Calculated properties

MACE-MPA-0+D3(BJ) (machine-learned potential) predicts that TiZrSr2O6 (space group P4/m, tetragonal) (remark: doubtful: the cell and its end members may not have kept one structure) has a ΔE_mix vs. P4/mbm SrTiO3 and P4/mbm SrZrO3 of 25.31 meV/atom.